Calculated properties

Ca4Au2Ge in R-3m | r2SCAN | Im ε_inter at ħω = 3 eV 4.8 | Im ε_inter at ħω = 5 eV 3.9
Sc4SnSbTe2 in P2/m, #10 | r2SCAN+rVV10 | optical reflectivity R at 450 nm 37 % | optical reflectivity R at 550 nm 39 % | optical reflectivity R at 633 nm 40 % | optical reflectivity R at 650 nm 41 %
C2H4Cl2Pt in P-1, #2 | r2SCAN+rVV10 | electron band mass 2.10 m₀
V4ZnInC2 in P-6m2, #187 | r2SCAN | electric field gradient Vzz at Zn -7.09 ×10²¹ V/m² | (Vxx − Vyy)/Vzz at the Zn site 0.00 | Zn quadrupolar coupling constant CQ (absolute value) 20.9 MHz | maximum zinc nuclear quadrupole resonance (NQR) frequency 6.28 MHz | electric field gradient Vzz at In -19.5 ×10²¹ V/m² | (Vxx − Vyy)/Vzz at the In site 0.00
Pd8InBi2 in Immm, #71 | r2SCAN | Bi quadrupolar coupling constant CQ (absolute value) 207 MHz | maximum bismuth nuclear quadrupole resonance (NQR) frequency 33.7 MHz
Ba2CaTe3 in Fddd | r2SCAN+rVV10 | Bader volume averaged over Ba sites 29.1 Å3 | Bader volume averaged over Ca sites 15.8 Å3 | Bader volume averaged over Te sites 53.9 Å3
MnPO4 in C2/c, #15 | r2SCAN+U | ΔEf -2.34 eV/atom
Y2IrPdGa4 in Amm2, #38 | r2SCAN | Im ε_inter at ħω = 0.5 eV 50 | Im ε_inter at ħω = 0.75 eV 28 | Im ε_inter at ħω = 1 eV 19 | Im ε_inter at ħω = 1.25 eV 19 | Im ε_inter at ħω = 1.5 eV 26 | Im ε_inter at ħω = 2 eV 16
Ba2SrAs4 in Fdd2, #43 | r2SCAN+rVV10 | hole effective mass along the a axis 1.2 m₀ | effective mass of holes in the c direction 1.8 m₀ | effective mass of holes in the b direction 1.9 m₀
Eu2(CN2)Br2 in C2/m, #12 | r2SCAN | effective mass of electrons along the crystallographic b axis 0.81 m₀ | electron mass 15° off the ab-plane normal 1.4 m₀ | me* at 15° from a 2.5 m₀
Li4CoTiO6 in C2 | r2SCAN+U | Bader volume averaged over Li sites 2.8 Å3 | Bader volume averaged over Co sites 6.6 Å3 | Bader volume averaged over Ti sites 6.6 Å3 | Bader volume averaged over O sites 12.8 Å3
Bi2O(SO4)2 in P-1 | r2SCAN | elastic constant C11 121 GPa | elastic constant C12 19.0 GPa | elastic constant C13 16.0 GPa | elastic constant C22 81.5 GPa | elastic constant C23 22.9 GPa | elastic constant C33 81.1 GPa
Zr6IrZn in R-3, #148 | r2SCAN | optical dielectric constant (real part, 633 nm) -6.5 | imaginary relative permittivity (2nk) at 633 nm 27
Cs2W2O7 in P21/c, #14 | r2SCAN | average net Bader charge per Cs atom 0.89 e | average net Bader charge per W atom 3.08 e | average net Bader charge per O atom -1.14 e
FrNiInF6 in Imma, #74 | r2SCAN+U | ΔEf -2.74 eV/atom
Mg2Hf3Zr2 in Cmmm, #65 | r2SCAN | ρλ along the worst axis 34.8 ×10⁻¹⁶ Ω m²
Ta2NbS6 in C2/m, #12 | r2SCAN+rVV10 | average volume per atom 20.0 Å^3/atom
Y2ScAg3 in P4/mmm, #123 | r2SCAN | Im ε_inter at ħω = 3 eV 6.7 | Im ε_inter at ħω = 5 eV 5.2
BaCuAs in I41md, #109 | r2SCAN+rVV10 shifted to the HSE06 gap | long-wavelength index of refraction 3.47 | high-frequency dielectric constant ε∞ 12.1 | index of refraction n for 589 nm light 4.23 | optical birefringence (λ → ∞) 0.340 | optical anisotropy Δn (589 nm) 0.531 | energy at which direct absorption first reaches 1 per micrometre 0.77 eV
TiNb2V in P4/mmm, #123 | r2SCAN | PDOS(EF) of titanium 3d orbitals per eV per atom of Ti 1.02 | PDOS(EF) of niobium 4d orbitals per eV per atom of Nb 1.04 | PDOS(EF) of vanadium 3d orbitals per eV per atom of V 1.04
HfNb2Fe9 in R-3m | r2SCAN | shortest Fe–Fe bond length 2.40 angstrom | NN Nb–Fe separation 2.80 angstrom | NN Hf–Fe separation 2.82 angstrom
CaYAuTe3 in Cmcm | r2SCAN with spin–orbit coupling | spin splitting ΔEVB 0.00 meV | linear-in-k valence-band spin-splitting parameter 0.00 eV Å | spin-orbit-induced spin splitting in the conduction band 0.00 meV | k-linear conduction-band spin-splitting coefficient 0.00 eV Å
Hg5O4Br2 in Ibam, #72 | r2SCAN | compression modulus 53 GPa
Fe3NiRh12 in P4/mmm | r2SCAN | calculated band-gap energy 0.00 eV